compound & symmetry & system & theory & remark & formation energy [eV] \\
\hline
YSc$_7$N$_8$ & Fm$\bar{3}$m & neutral antisite yttrium on the scandium sublattice (YSc) (site 1 of 2), 32-atom cell, from the pure elements & BEEF-vdW & - & 0.71 \\
NbRh$_7$ & Fm$\bar{3}$m & neutral carbon interstitial defect ($\mathrm{C_{i}}$), 32-atom cell, Nb-rich & HSE06 hybrid DFT & doubtful: it includes the strain energy of another functional's geometry & 0.52 \\